Formula; Space group; Case; Functional; Result
Ga1 S1 Se1 Tl1; P6_3mc; biaxially strained by +2.4% in the (0001) plane; SCAN+rVV10; "energy relative to the unstrained structure 8.761 meV/atom; mean in-plane stress (negative in compression) 2.289 GPa"
rock-salt niobium(IV) carbide; -; biaxially strained by +2% in the (110) plane; MEAM (force field); "energy relative to the unstrained structure 17.28 meV/atom; mean in-plane stress (negative in compression) 11.34 GPa"
Cd2SSe; R3m; +3% biaxial strain in the (0001) plane; Stillinger-Weber (force field); "energy relative to the unstrained structure 17.55 meV/atom; mean in-plane stress (negative in compression) 3.436 GPa"
Ca4 O1 S3; Pmn2_1; +1.2% shear deformation between [100] and [010]; PBEsol; "energy relative to the unstrained structure 0.023 meV/atom; tangential stress 0.028 GPa"